Simulation summary

Formula; Symmetry; Case; Theory; Remark; Result
AlSbSSe₃; P1; -; RPA@r2SCAN; -; E_f -0.51 eV per atom
Sc₂Ru₄GaIn; P4/mmm; -; PET-MAD-S 1.6 (machine-learned potential); without LO-TO splitting; highest phonon wavenumber at q = 0 (without LO–TO splitting) 271 cm-1
Al6MoO12; R-3; -; GW (G0W0@HSE06); -; calculated direct band gap 4.696 eV
LaSc3As4Se4; Pm; +2.25% biaxial strain in the (010) plane, other dimensions held; M06; -; calculated direct band gap 1.726 eV